Calculations on Ca$_{4}$SiI$_{4}$ in C2/m with r2SCAN+rVV10 yield a m*$_{h}$,b of 0.32 m_0, a hole effective mass m$_{h}$* at 9° from [100] of 10 m_0 and a m$_{h}$ at 9° to the (001) plane normal of 18 m_0.